Within HSE, O-site Cl (Cl_O) (site 1 of 3) in high-pressure delta-V2O5 (with 10% chlorine) is found to have a theoretical HOMO-LUMO gap of 1.331 eV, a net spin magnetisation per cell of 1 μB and a largest on-site spin moment of 0.683 μB.
Within HSE, a (110)-oriented surface of AgNiMg2 (space group P4/mmm, #123) (slab thickness = 10.8 Å) is found to have a density of states N(E) averaged over approximately E_F ± 0.2 eV of 0.348 states/eV per atom.
Within r²SCAN+D3(BJ), a (11-20)-oriented surface of ScKO2 (space group P63/mmc, #194) (slab thickness = 4.8 Å) is found to have an ionization potential (IP) of 3.59 eV.
Within PBEsol+DMFT, a neutral Zr vacancy (site 2 of 2) in HfZr3V2N6 (space group P-1) (24-atom cell) is found to have a largest local d moment surviving at long times in the paramagnet of 2.168 μB and a max. d-shell μ_inst of 2.536 μB.
The (110) surface of MoCo8 (space group I4/mmm) (15.8 Å film) was studied in GGA-PBEsol, where its E_vac − E_F equals 4.75 eV.
InPtRh2 (space group I4/mmm, #139) was studied in GGA-PBEsol, where its compression modulus equals 224 GPa.
Ti-site Hf (Hf_Ti) (site 1 of 2) in D024 Pd3Ti (1 out of 12) was studied in rMS-RPBEl, where its density of states N(E) averaged over approximately E_F ± 0.4 eV equals 0.377 states/eV per atom.
A neutral Hf monovacancy (V_Hf) (6-fold site) in Hf3B2Bi (space group P63/mmc, #194) (36-atom host supercell) was studied in r²SCAN, where its average nearest-neighbor outward relaxation at the defect site equals 0.040 Å and its largest displacement of a host atom equals 0.056 Å.
Within GGA-PBEsol, a (0001)-oriented surface of MnSr3N3 (space group P63/m, #176) (slab thickness = 5.2 Å) is found to have a density of states N(E) averaged over approximately E_F ± 0.2 eV of 0.565 states/eV per atom, a spin polarisation near the Fermi level of 73.70 % and a largest on-site spin moment of 0.436 μB.
Within r²SCAN, a (111)-oriented surface of NpH2 (space group Fm-3m, #225) (slab thickness = 5.9 Å) (remark: not the ground state) is found to have a surface energy γ of 0.90 J/m^2.
Bi2Mg2Ba (space group I4/mmm, #139) was studied in GGA-PBEsol, where its Hill-averaged shear modulus G_H equals 15.61 GPa, its VRH Young's modulus equals 40.67 GPa, its C11 equals 69.49 GPa, its C12 equals 14.73 GPa, its C13 equals 22.50 GPa and its C33 equals 51.65 GPa.
Zr12HfMg3 (space group P4/mmm, #123) was studied in GGA-PBEsol, where its density of states N(E) averaged over approximately E_F ± 0.4 eV equals 1.091 states/eV per atom.
Cu-site Ni (Ni_Cu) in WCuO3F2 (space group P21/m, #11) (1 out of 4) was studied in AK13 (remark: doubtful), where its net spin magnetisation per cell equals 3 μB and its largest on-site spin moment equals 1.760 μB.
CaSb2O4 (space group C2/m, #12) was studied in r²SCAN+D3(BJ), where its lattice parameter along the a axis equals 19.00 Å, its unit cell dimension b equals 4.082 Å, its lattice constant c equals 5.962 Å, its D_calc equals 5.030 g/cm^3, its average nearest-neighbour interatomic distance equals 2.010 Å and its β (conventional cell) equals 96.91 deg.
Within HISS, a neutral Se interstitial in Cd6S2Se3Te (space group P3m1) (48-atom cell) is found to have a theoretical maximum gap around the Fermi energy of 1.032 eV and a theoretical HOMO-LUMO gap of 1.032 eV.
Within r²SCAN, a neutral Pt monovacancy (V_Pt) (site 3 of 4) in Pt4Ti3ZrSi4 (space group Pm, #6) (24-atom supercell, referenced to the pure elements) is found to have a formation enthalpy of 3.11 eV.
Eu3BaH4Cl4 (space group I4mm, #107) was studied in r²SCAN, where its Hill-averaged shear modulus G_H equals 24.62 GPa, its VRH Young's modulus equals 61.72 GPa, its highest Γ-point phonon frequency of the simulation cell equals 976.9 cm⁻¹, its largest on-site spin moment equals 6.827 μB, its mixing enthalpy with respect to P4/nmm EuHCl and P4/nmm BaHCl equals 19.17 meV/atom and its polycrystalline Poisson's ratio ν (Hill average) equals 0.254.
Hf3ZrIr4Sb4 (space group P-42m) was studied in PET-OMat-S (machine-learned potential), where its C44 equals 61.31 GPa, its highest Γ-point phonon frequency of the simulation cell equals 228.0 cm⁻¹, its mixing enthalpy with respect to P-42m HfIrSb and P-42m ZrIrSb equals 10.24 meV/atom, its polycrystalline Poisson's ratio ν (Hill average) equals 0.316, its longitudinal sound speed in the polycrystalline material equals 4.337 km s⁻¹ and its polycrystalline shear wave velocity equals 2.250 km s⁻¹.
Within HSE, a neutral La monovacancy (V_La) in NiPd4La2Sb3 (space group P-4m2, #115) (30-atom host supercell) is found to have a density of states N(E) averaged over approximately E_F ± 0.4 eV of 0.497 states/eV per atom.
Ga6FeY2 (space group Fm-3m, #225) was studied in MACE-MPA-0 (machine-learned potential), where its compression modulus equals 78 GPa.
Within GGA-PBEsol, AlWTaTi (space group F-43m, #216) (remark: without LO-TO splitting) is found to have a top zone-centre optical mode of 324 cm⁻¹.
Within r²SCAN, Ge substituting for As (site 4 of 6) in In3Ga2AlAs6 (space group Pm) (1 in 24) is found to have a lattice parameter along the a axis of 7.195 Å, a unit cell dimension b of 4.154 Å, a lattice constant c of 10.26 Å, a doped-site bond distance d_avg, averaged over the 4 nearest neighbours of 2.525 Å and a per-atom volume change ΔV/V_0 of 0.002 %.
Mg3LaY2Ag3 (space group Amm2) was studied in HSE12, where its density of states N(E) averaged over approximately E_F ± 0.4 eV equals 0.591 states/eV per atom.
Within MACE-MPA-0 (machine-learned potential), AlPdCaSi2 (space group I-4m2, #119) is found to have a mean atomic volume of 17.6 A^3/atom.
Within HSE, W-site Re (Re_W) in cubic WO3 (with 11.1% rhenium) is found to have a theoretical HOMO-LUMO gap of 0.000 eV.
Within r²SCAN+rVV10, Nb-site Cr (Cr_Nb) in MoNb2Hf (space group P4/mmm, #123) (1 out of 16) is found to have a substitutional energy of 0.94 eV.
A (110)-oriented surface of Sn4Au5 (space group I4/m, #87) (slab thickness = 14.4 Å) was studied in GGA-PBEsol, where its surface energy γ equals 0.44 J/m^2.
Within rVV10, a neutral H interstitial in Al2Se3 (space group P3m1) (45-atom cell, Se-rich) is found to have a formation enthalpy of 1.29 eV.
Within r²SCAN, Mo-site Nb (Nb_Mo) (site 1 of 2) in α-MoNiO4 (1 out of 4) is found to have a lattice parameter along the a axis of 9.471 Å, a unit cell dimension b of 8.765 Å, a lattice constant c of 7.655 Å, a doped-site bond distance d_avg, averaged over the 4 nearest neighbours of 1.898 Å and a per-atom volume change ΔV/V_0 of -0.361 %.
CaMgIn (space group P4/nmm) was studied in GGA-PBEsol, where its softest optical mode frequency at q = 0 (negative if unstable) equals 70.90 cm⁻¹.
A (001)-oriented film of Ru6Ti5As (~13 Å thick, indexed on the ordered crystal's axes, outermost Ti replaced by Mn) was studied in GGA-PBEsol, where its density of states N(E) averaged over approximately E_F ± 0.2 eV equals 0.492 states/eV per atom, its spin polarisation near the Fermi level equals 3.50 % and its largest on-site spin moment equals 3.696 μB.
Within GGA-PBEsol, a (100)-oriented surface of Zn3HgCdSe5 (space group Imm2, #44) (slab thickness = 4.1 Å) is found to have an ionization potential (IP) of 5.45 eV.